Simulation summary

[r2SCAN] thorium sesquiselenide(301) surface [Pnma]: work function = 3.53 eV
[r2SCAN] Nb2VO3 [P4mm]: volume = 11.8 Å³ per atom